Computed values

According to r²SCAN, ilmenite-type KSbO3 has an E_f of -1.78 eV/atom.
According to HSE, LaHfN2F (#74) has an E_f of -2.17 eV/atom.
At the GGA-PBE level, Ti3Fe2Al3 (P4/mmm) shows an E_f of -0.41 eV/atom.
According to r2SCAN+rVV10, Sn2OF5 (#12) has an E_f of -2.54 eV/atom.
According to r²SCAN, RbLaRu2O7 (#123) has an E_f of -1.85 eV/atom.
According to GGA-PBE, Sc4Rh3Ge4 (#12) has an E_f of -0.93 eV/atom.
At the r2SCAN+rVV10 level, Li7AsSe2 (#139) shows an E_f of -1.15 eV/atom.
According to r2SCAN+rVV10, LuFeO3 (#62) has an E_f of -2.83 eV/atom.
At the r²SCAN level, SrCa2(O2)3 (#189) shows an E_f of -2.00 eV/atom.
At the r2SCAN+U level, CoF4 (#2) shows an E_f of -1.63 eV/atom.
At the r2SCAN+U+rVV10 level, PbCoCl4 (I-42d) shows an E_f of -1.16 eV/atom.
At the HSEsol level, ZrIBr2 (#12) shows an E_f of -1.41 eV/atom.